First-principles data

[transition-state theory on optB88-vdW//r²SCAN+rVV10 (no better than guessing on published processes)] bare TiN(100) vs. a-SiO2, σ(OH) = 4.1 nm⁻², initial uptake of tricarbonyl(cycloheptatriene)molybdenum after the inhibitor butylphosphonic acid (100 Pa; a full layer wherever it stays), precursor at 10 Pa (remark: r2SCAN+rVV10 missed its lab check on sticking probabilities; first steps on ideal surfaces, not a film's selectivity; one patch of a glass that a learned potential made; the slab has a lower form; this approach missed its lab check on selectivity; uptake on SiO2 is rough; uptake on TiN(100) is rough): decades of uptake selectivity, TiN(100) over SiO2, at 150 °C = -92.2, decades of uptake selectivity, TiN(100) over SiO2, at 250 °C = -75.3, decades of uptake selectivity, TiN(100) over SiO2, at 350 °C = -63.7